[the Boltzmann equation for a metal (on r2SCAN's electron-phonon coupling, with PBEsol's spin-orbit correction)] Zr2TaC (zirconium tantalum carbide) [R-3m]: electron λ_mfp (300 K, r2SCAN, any SOC correction applied) = 2.2 nm, phonon contribution to the electrical resistivity at 300 K = 56.65 uOhm cm, r2SCAN resistivity of a square wire of width 8 nm at 300 K, including any spin-orbit correction = 41.3 uOhm cm, r2SCAN Drude scattering time τ of electrons at 300 K, including any SOC correction = 4.9 fs, ρ_max/ρ_min over directions (r2SCAN, SOC-corrected where applicable) = 2.42, r2SCAN electron-phonon resistivity at 300 K in the lowest-resistivity direction, including any SOC correction = 34.51 uOhm cm
[the Boltzmann equation for a metal (on r2SCAN's electron-phonon coupling, with PBEsol's spin-orbit correction)] Ta2N [P-31m]: electron λ_mfp (300 K, r2SCAN, any SOC correction applied) = 5.4 nm, phonon-limited electrical resistivity at 300 K (r2SCAN, including any spin-orbit correction) = 32.83 uOhm cm, r2SCAN resistivity of a square wire of width 8 nm at 300 K, including any spin-orbit correction = 29.3 uOhm cm, r2SCAN Drude scattering time τ of electrons at 300 K, including any SOC correction = 9.9 fs, ρ_max/ρ_min over directions (r2SCAN, SOC-corrected where applicable) = 2.26, r2SCAN electron-phonon resistivity at 300 K in the lowest-resistivity direction, including any SOC correction = 20.62 uOhm cm
[the Boltzmann equation for a metal (on r2SCAN's electron-phonon coupling, with PBEsol's spin-orbit correction)] Hf-In compound Hf2In5 [P4/mbm]: electron λ_mfp (300 K, r2SCAN, any SOC correction applied) = 7.1 nm, phonon-limited electrical resistivity at 300 K (r2SCAN, including any spin-orbit correction) = 32.91 uOhm cm, r2SCAN resistivity of a square wire of width 8 nm at 300 K, including any spin-orbit correction = 22.3 uOhm cm, r2SCAN Drude scattering time τ of electrons at 300 K, including any SOC correction = 13.7 fs, maximum-to-minimum directional resistivity ratio = 4.88, ρel-ph (T = 300 K, lowest-resistivity direction) = 15.47 uOhm cm
[the Boltzmann equation for a metal (on r2SCAN's electron-phonon coupling, with PBEsol's spin-orbit correction)] Ba-Zn-Sn compound BaZnSn3 [I4mm]: electron λ_mfp (300 K, r2SCAN, any SOC correction applied) = 7.2 nm, phonon-limited electrical resistivity at 300 K (r2SCAN, including any spin-orbit correction) = 23.21 uOhm cm, r2SCAN resistivity of a square wire of width 8 nm at 300 K, including any spin-orbit correction = 26.5 uOhm cm, r2SCAN Drude scattering time τ of electrons at 300 K, including any SOC correction = 6.7 fs, maximum-to-minimum directional resistivity ratio = 9.94, ρel-ph (T = 300 K, lowest-resistivity direction) = 16.25 uOhm cm
[the Boltzmann equation for a metal (on r2SCAN's electron-phonon coupling, with PBEsol's spin-orbit correction)] Hf-Al compound Hf4Al3 [P6/mmm]: electron λ_mfp (300 K, r2SCAN, any SOC correction applied) = 11.8 nm, phonon-limited electrical resistivity at 300 K (r2SCAN, including any spin-orbit correction) = 22.06 uOhm cm, r2SCAN resistivity of a square wire of width 8 nm at 300 K, including any spin-orbit correction = 18.3 uOhm cm, r2SCAN Drude scattering time τ of electrons at 300 K, including any SOC correction = 19.3 fs, maximum-to-minimum directional resistivity ratio = 2.71, ρel-ph (T = 300 K, lowest-resistivity direction) = 12.79 uOhm cm
[the Boltzmann equation for a metal (on r2SCAN's electron-phonon coupling, with PBEsol's spin-orbit correction)] CaAg2Au4 [I4/mmm]: electron λ_mfp (300 K, r2SCAN, any SOC correction applied) = 12.0 nm, phonon-limited electrical resistivity at 300 K (r2SCAN, including any spin-orbit correction) = 12.77 uOhm cm, r2SCAN resistivity of a square wire of width 8 nm at 300 K, including any spin-orbit correction = 29.0 uOhm cm, Drude scattering time τ at 300 K = 12.3 fs, ρ_max/ρ_min over directions (r2SCAN, SOC-corrected where applicable) = 1.31, r2SCAN electron-phonon resistivity at 300 K in the lowest-resistivity direction, including any SOC correction = 11.76 uOhm cm
[phonons alone in r2SCAN, at 300 K] Li-Cu compound LiCu6 [R-3]: electron λ_mfp (300 K, r2SCAN, any SOC correction applied) = 27.5 nm, phonon-limited electrical resistivity at 300 K (r2SCAN, including any spin-orbit correction) = 3.10 uOhm cm
[phonons alone in r2SCAN, at 300 K] V-Ru-Ga compound VRu4Ga3 [I4/mmm]: electron λ_mfp (300 K, r2SCAN, any SOC correction applied) = 6.6 nm, phonon-limited electrical resistivity at 300 K (r2SCAN, including any spin-orbit correction) = 19.93 uOhm cm
[phonons alone in r2SCAN, at 300 K] Y5Ge3 [P63/mcm]: electron λ_mfp (300 K, r2SCAN, any SOC correction applied) = 3.8 nm, phonon-limited electrical resistivity at 300 K (r2SCAN, including any spin-orbit correction) = 122.90 uOhm cm
[phonons alone in r2SCAN, at 300 K] GaTi3N2 (gallium titanium nitride) [P6_3/mmc]: electron λ_mfp (300 K, r2SCAN, any SOC correction applied) = 2.8 nm, phonon-limited electrical resistivity at 300 K (r2SCAN, including any spin-orbit correction) = 76.57 uOhm cm
[phonons alone in r2SCAN, at 300 K] Dy-Cu-Al compound DyCu2Al [P6_3/mmc]: electron λ_mfp (300 K, r2SCAN, any SOC correction applied) = 6.0 nm, phonon contribution to the electrical resistivity at 300 K = 21.18 uOhm cm
[phonons alone in r2SCAN, at 300 K] Zr4GeN2 [Cmcm]: electron λ_mfp (300 K, r2SCAN, any SOC correction applied) = 4.0 nm, phonon-limited electrical resistivity at 300 K (r2SCAN, including any spin-orbit correction) = 57.73 uOhm cm
[phonons alone in r2SCAN, at 300 K] CaNbO3 [Pnma]: electron λ_mfp (300 K, r2SCAN, any SOC correction applied) = 6.7 nm, phonon contribution to the electrical resistivity at 300 K = 23.20 uOhm cm
[phonons alone in r2SCAN, at 300 K] SrPd4Si2 (strontium palladium silicide) [P4_2/mnm]: electron λ_mfp (300 K, r2SCAN, any SOC correction applied) = 5.6 nm, phonon-limited electrical resistivity at 300 K (r2SCAN, including any spin-orbit correction) = 26.91 uOhm cm
[the Boltzmann equation for a metal (on r2SCAN's electron-phonon coupling, with PBEsol's spin-orbit correction)] FeSi-type PtGa: electron λ_mfp (300 K, r2SCAN, any SOC correction applied) = 9.5 nm, phonon-limited electrical resistivity at 300 K (r2SCAN, including any spin-orbit correction) = 34.64 uOhm cm, r2SCAN resistivity of a square wire of width 8 nm at 300 K, including any spin-orbit correction = 71.7 uOhm cm, Drude scattering time τ at 300 K = 16.5 fs, ρ_max/ρ_min over directions (r2SCAN, SOC-corrected where applicable) = 1.00, r2SCAN electron-phonon resistivity at 300 K in the lowest-resistivity direction, including any SOC correction = 34.64 uOhm cm
[phonons alone in r2SCAN, at 300 K] V2PdN (vanadium palladium nitride) [P6_3/mmc]: electron λ_mfp (300 K, r2SCAN, any SOC correction applied) = 4.8 nm, phonon contribution to the electrical resistivity at 300 K = 21.23 uOhm cm